Simulation summary

Sc7PbB12Bi (#156) | r²SCAN+rVV10 | average volume per atom: 12.2 Å³/atom
Nb7SeS (C2/m) | r2SCAN meta-GGA | calculated density: 7.68 g cm⁻³ | formation energy with respect to competing phases: 21 meV/atom | cohesive energy (E_coh): 6.07 eV atom⁻¹ | total density of states (TDOS) at E_F: 0.70 per eV per atom
ZnAlPSe (#160) | r²SCAN+rVV10 | calculated density: 3.95 g cm⁻³ | formation energy with respect to competing phases: 8 meV/atom | cohesive energy (E_coh): 3.69 eV atom⁻¹
orthorhombic Fe2W3O12, element: O | r²SCAN+U | formation energy of a surface O vacancy: 4.05 eV
YHgHf2N2 (#194) | r2SCAN meta-GGA | magnetization M: 0.00 μB per atom
TiMo3C4 (#6) | r2SCAN meta-GGA | calculated density: 7.72 g cm⁻³ | formation energy with respect to competing phases: 130 meV/atom | cohesive energy (E_coh): 6.78 eV atom⁻¹ | total density of states (TDOS) at E_F: 0.39 per eV per atom
SrNd2Ga2O7 (#1) | TASK (remark: 4f levels left out) | theoretical VBM–CBM gap: 5.39 eV
C11b molybdenum disilicide, H in an interstitial position | r2SCAN meta-GGA | H binding energy (one added atom): -1.50 eV | relaxation volume Ω_rel of an interstitial hydrogen atom: 3.4 Å^3 | H-induced change in net cell magnetic moment (one atom added): 0.00 μB
Ag2ZrSiO5 (#62), spin-unpolarized | r2SCAN meta-GGA | average volume per atom: 12.8 Å³/atom
NiRhBi4 (#14), (001) surface plane, spin-unpolarized | r²SCAN+rVV10 | E_vac − E_F: 3.93 eV
Zn8Ga4TaSb3N16 (#81) | r2SCAN meta-GGA | average volume per atom: 12.4 Å³/atom
CsSrRu2Rh2As4 (#115), (001) surface plane, differently terminated | r2SCAN meta-GGA | surface energy: 0.58 J/m2
TiVSb4 (#124), (112) surface plane | r2SCAN meta-GGA | surface energy: 0.66 J/m2
Sc2FeRu2Al (#63), (101) surface plane | r2SCAN meta-GGA | E_vac − E_F: 3.83 eV
Be11Al2Si11P24 (#1), (110) surface plane | r2SCAN meta-GGA | surface energy: 1.18 J/m2
Sc31As10S30 (#1) | r²SCAN+rVV10 | average volume per atom: 20.6 Å³/atom